DFT results

rev-vdW-DF2 gives the reaction Al(CH3CH(CH3)O)(N(CH3)2)* → Al(N(CH3)2)* + CH3CH(CH3)O* on Al-terminated Al3Ti(110) a breaking Al-O bond distance at the TS of 2.62 Å, a modulus of the imaginary harmonic frequency of the transition structure on a rigid slab of 147 cm-1, a Q_ads^TS (Bader, net) of -1.28 e and a ZPVE correction to the forward barrier height of -0.03 eV.
rev-vdW-DF2 gives the reaction Al(CH3CH(CH2)CH3)2(acac)* → Al(CH3CH(CH2)CH3)2* + acac* on Al-terminated θ-CuAl2(001) (acac: acetylacetonate) (remark: DFT didn't follow the whole path) a breaking Al-O bond distance at the TS of 1.89 Å, a modulus of the imaginary harmonic frequency of the transition structure on a rigid slab of 35 cm-1 and a ZPVE correction to the forward barrier height of -0.06 eV.